First-principles data

RbRuS2 (rubidium ruthenium sulfide) in C2/c, P = 6 GPa by r2SCAN → cell parameter a 6.707 angstrom, b-axis length 10.69 angstrom, c-axis lattice parameter 5.410 angstrom, ρ 4.703 g/cm^3, mean distance to the closest neighbouring atom 2.467 angstrom, d_min(Rb–first shell) 3.181 angstrom
Ba2MgSeO6 in Fm-3m by QSGW → calculated energy band gap 4.0 eV
C5FeO5 in C2/c by DD-PBE0 → calculated energy band gap 6.9 eV
Zr2InN (zirconium indium nitride) in P6_3/mmc, +1.6% biaxial strain parallel to (0001) by PBEsol → cell volume per atom 17 Å³ per atom
Ag3InAl2Se6 in I-4, at 4 GPa by PBEsol → direction-averaged hole mass m_h (harmonic mean) 0.289 m_e
V2CO in P6_3/mmc by LDA → ΔE_f -1.4 eV/atom
Pt2ZnSi2 (platinum zinc silicide) in P-3m1, P = 8 GPa by r2SCAN → electronic density of states near the Fermi level (within about 0.2 eV) 0.268 states/eV per atom, elastic tensor component C11 -301.6 GPa, elastic tensor component C12 773.1 GPa, elastic tensor component C13 154.1 GPa, elastic tensor component C33 184.0 GPa, elastic tensor component C44 42.37 GPa
intermetallic TiCo4Al5 in P4/mmm by r2SCAN → electronic density of states near the Fermi level (within about 0.2 eV) 0.412 states/eV per atom
intermetallic FeCo4Pt8 in C2/m, P = 8 GPa by HSE06 → electronic density of states near the Fermi level (within about 0.4 eV) 0.397 states/eV per atom, spin polarization near the Fermi level -30.05 %, maximum spin magnetic moment on a single atom 3.653 μ_B
intermetallic Gd2AgZn in P4/mmm, +2% biaxial strain parallel to (001) by MS-B86bl → electronic density of states near the Fermi level (within about 0.2 eV) 0.754 states/eV per atom, ⟨v_F⟩ 3.579 10⁵ m/s, spin polarization near the Fermi level 21.02 %, maximum spin magnetic moment on a single atom 7.008 μ_B
HgTlN3O6 in R3 by PBEsol → cell volume per atom 15 Å³ per atom
Cr3Au in Cmmm by LDA (remark: not the ground state; doubtful) → calculated energy band gap 0.0 eV
ordered Ga0.875Al0.125Te0.125Se0.875 in P3m1, -0.5% uniaxial strain parallel to [1-100] by r2SCAN+D3(BJ) → E_strained − E_unstrained 0.205 meV/atom, uniaxial tensile stress (negative in compression) -0.468 GPa
intermetallic VPd7 in I4/mmm by SevenNet-l3i5 (machine-learned potential) → elastic tensor component C44 78.23 GPa, Hill-averaged Poisson ratio 0.354, longitudinal sound velocity v_l (polycrystalline) 4.593 km s⁻¹, speed of sound (shear waves, polycrystal) 2.185 km s⁻¹, Θ_D (elastic) 295.7 K
spinel silicon nitride, -1.5% biaxial strain parallel to (111) by HSE06 → cell parameter a 7.640 angstrom, ρ 4.180 g/cm^3, mean distance to the closest neighbouring atom 1.780 angstrom, d_min(Si–first shell) 1.745 angstrom, longest Si–X distance (X = first-shell neighbor) 1.857 angstrom, lattice strain perpendicular to the (111) planes 0.352 %; vs lab value: unstrained Si3N4 (γ (cubic spinel), Fd-3m): a = 7.734 Å (synchrotron radiation), density 4.012 g/cm³ (polycrystal)
TaSe2 in R-3m, +2.4% uniaxial strain along [1-100], other dimensions held by r2SCAN+D3(BJ) → mean distance to the closest neighbouring atom 2.596 angstrom, d_min(Ta–first shell) 2.596 angstrom, longest Ta–X distance (X = first-shell neighbor) 2.606 angstrom
intermetallic Nb6GaPt in Pm-3 by SevenNet-0 (machine-learned potential) → frequency of the lowest Γ-point optical mode (negative values denote imaginary frequencies) 98.34 cm^-1
intermetallic W4Ir2PtAg in Pmm2, -0.5% biaxial strain parallel to (001) by r2SCAN → cell volume per atom 15 Å³ per atom
BaHfBi2O8 in C2/m by LDA → electron effective mass 0.29 m_e
IrAsTe in Pca2_1, -1.5% uniaxial strain parallel to [010] by HSE06 → calculated energy band gap 1.4 eV
Zr4PbC2Se in P-6m2 by PBEsol → electronic density of states near the Fermi level (within about 0.2 eV) 0.359 states/eV per atom, polycrystalline shear modulus in the Voigt-Reuss-Hill approximation 91.58 GPa, VRH Young's modulus 225.7 GPa, elastic tensor component C11 252.9 GPa, elastic tensor component C12 69.58 GPa, elastic tensor component C13 91.23 GPa
Li2MgCl4 (lithium magnesium chloride) in Cmmm by PBEsol+D3(BJ) → electron effective mass 0.40 m_e
SrNiGa6 in P4/mmm by LDA → electronic density of states near the Fermi level (within about 0.2 eV) 0.275 states/eV per atom
intermetallic Pt2Ni in Immm, AFM, alternating (001) planes by PBEsol → cell volume per atom 14 Å³ per atom